| compound | symmetry | system | functional | remark | result |
|---|---|---|---|---|---|
| C4H21NO6 | P21/m | - | rVV10 | doubtful: the cell isn't fully relaxed | lowest optical phonon at the zone centre (negative if imaginary) 47.54 cm⁻¹ |
| VSn2SSe5 | P3m1, no. 156 | using the TaSn2SSe5 cell parameters | rev-vdW-DF2 | - | mean distance to the nearest neighbour 2.637 Å; mean distance from the V site to its 6 nearest neighbours 2.566 Å |